Simulation summary

Crystal; Space group; Theory; Result
K4SnBr6; #167; r2SCAN+rVV10; normalized first moment of the occupied Br 4p projected density of states about the VBM -2.21 eV
Rb3Bi2SbTe6; #12; r2SCAN+rVV10; "normalized first moment of the occupied Sb 5s projected density of states about the VBM -8.07 eV; Sb 5p PDOS per atom integrated over occupied states 2.6; Te 5s PDOS per atom integrated over occupied states 1.8; normalized first moment of the occupied Te 5s projected density of states about the VBM -10.14 eV; Te 5p PDOS per atom integrated over occupied states 4.7; normalized first moment of the occupied Te 5p projected density of states about the VBM -1.53 eV"
K2ThSe3; C2/m; r2SCAN+rVV10; normalized first moment of the occupied Se 4p projected density of states about the VBM -0.92 eV
diindium tritelluride; #12; r2SCAN+rVV10; normalized first moment of the occupied Te 5p projected density of states about the VBM -2.22 eV
RaCe2CoS5; I4/mcm; r²SCAN; normalized first moment of the occupied S 3p projected density of states about the VBM -3.16 eV
CuCrHfS4; #3; r²SCAN; normalized first moment of the occupied S 3p projected density of states about the VBM -3.48 eV
CaPbCdBr6; #163; r2SCAN+rVV10; normalized first moment of the occupied Br 4p projected density of states about the VBM -1.43 eV
K3Cr2P3S12; P21/c; r2SCAN+rVV10; normalized first moment of the occupied S 3p projected density of states about the VBM -2.44 eV
Cs3Na2InI6; C2/m; r2SCAN+rVV10; normalized first moment of the occupied I 5p projected density of states about the VBM -1.65 eV
Ag2InSbS4; #31; r2SCAN+rVV10; "normalized first moment of the occupied Sb 5s projected density of states about the VBM -8.48 eV; Sb 5p PDOS per atom integrated over occupied states 2.4; S 3p PDOS per atom integrated over occupied states 4.7; normalized first moment of the occupied S 3p projected density of states about the VBM -2.89 eV"
RbLuZnTe2S; Cmcm; r2SCAN+rVV10; normalized first moment of the occupied S 3p projected density of states about the VBM -3.16 eV
BiCuS2; #6; r²SCAN; normalized first moment of the occupied S 3p projected density of states about the VBM -3.62 eV
Pu2H2IBr3; #156; r2SCAN+rVV10; "normalized first moment of the occupied I 5p projected density of states about the VBM -2.67 eV; Br 4p PDOS per atom integrated over occupied states 5.2; normalized first moment of the occupied Br 4p projected density of states about the VBM -3.62 eV"
Y9AlGe3S21; #146; r²SCAN; normalized first moment of the occupied S 3p projected density of states about the VBM -2.17 eV
K2CeI4Cl2; #12; r2SCAN+rVV10; "normalized first moment of the occupied I 5p projected density of states about the VBM -1.26 eV; Cl 3p PDOS per atom integrated over occupied states 5.4; normalized first moment of the occupied Cl 3p projected density of states about the VBM -2.44 eV"
RbLi2AsSe4; #121; r2SCAN+rVV10; normalized first moment of the occupied Se 4p projected density of states about the VBM -1.59 eV
K2CeBr2Cl4; C2/m; r2SCAN+rVV10; "normalized first moment of the occupied Br 4p projected density of states about the VBM -0.61 eV; Cl 3p PDOS per atom integrated over occupied states 5.5; normalized first moment of the occupied Cl 3p projected density of states about the VBM -1.27 eV"
CsBa2YCl8; #10; r2SCAN+rVV10; normalized first moment of the occupied Cl 3p projected density of states about the VBM -1.49 eV
Na2Cr2US6; #12; r²SCAN; normalized first moment of the occupied S 3p projected density of states about the VBM -3.32 eV
CuIrSiS4; Imma; r²SCAN; normalized first moment of the occupied S 3p projected density of states about the VBM -4.17 eV
CsBaScBr6; #163; r2SCAN+rVV10; normalized first moment of the occupied Br 4p projected density of states about the VBM -0.98 eV
Na2AgU2Se6; #12; r2SCAN+rVV10; normalized first moment of the occupied Se 4p projected density of states about the VBM -2.57 eV
NaPdUSe3; #63; r²SCAN; normalized first moment of the occupied Se 4p projected density of states about the VBM -2.99 eV
FeSb2Se4; #12; r2SCAN+rVV10; normalized first moment of the occupied Se 4p projected density of states about the VBM -3.40 eV
TlHgCl3; Pnma; r2SCAN+rVV10; normalized first moment of the occupied Cl 3p projected density of states about the VBM -2.01 eV
CsPuCl4; P21/c; r2SCAN+U; normalized first moment of the occupied Cl 3p projected density of states about the VBM -2.60 eV
Ag8GeTe6; Pmn21; r2SCAN+rVV10; "normalized first moment of the occupied Te 5s projected density of states about the VBM -11.35 eV; Te 5p PDOS per atom integrated over occupied states 4.6; normalized first moment of the occupied Te 5p projected density of states about the VBM -2.84 eV"
CsTl2MoCl8; #10; r2SCAN+U+rVV10; "normalized first moment of the occupied Mo 4d projected density of states about the VBM -3.16 eV; Cl 3p PDOS per atom integrated over occupied states 5.4; normalized first moment of the occupied Cl 3p projected density of states about the VBM -2.57 eV"
Cs4Bi2S5; #8; r2SCAN+rVV10; normalized first moment of the occupied S 3p projected density of states about the VBM -1.11 eV
InMo4S8; #216; r²SCAN; normalized first moment of the occupied S 3p projected density of states about the VBM -3.67 eV
Sn2TeI2; #166; r2SCAN+rVV10; "normalized first moment of the occupied Te 5p projected density of states about the VBM -2.75 eV; I 5p PDOS per atom integrated over occupied states 5.2; normalized first moment of the occupied I 5p projected density of states about the VBM -2.81 eV"
BaLaInS4; P21/m; r2SCAN+rVV10; "normalized first moment of the occupied In 5s projected density of states about the VBM -6.81 eV; In 5p PDOS per atom integrated over occupied states 1.7; S 3p PDOS per atom integrated over occupied states 4.9; normalized first moment of the occupied S 3p projected density of states about the VBM -1.90 eV"